Calculated properties

When hexagonal Ba2Cu2AsP (P-6m2) is calculated with r²SCAN, the ρλ figure of merit along the worst transport axis is 239 ×10⁻¹⁶ Ω m². We ran r²SCAN on tetragonal MgIrIn4 (I4/mcm) and found that its optical dielectric constant (real part, 633 nm) is 4.1 and its optical dielectric constant (imaginary part, 633 nm) is 17. We ran r²SCAN on Ca8Ag2Au (C2/m) (remark: metallic, and in good metals electrons carry most of the heat) and found that its B/G ratio is 2.98, its longitudinal acoustic velocity is 3.27 km s⁻¹, its transverse sound velocity is 1.58 km s⁻¹, its Debye velocity is 1.77 km s⁻¹, its θD is 162 K and its amorphous limit of the lattice thermal conductivity is 0.34 W/m-K. When orthorhombic La2Rh2Ga (Cmce) is calculated with r²SCAN, the formation energy from the elements is -0.83 eV/atom.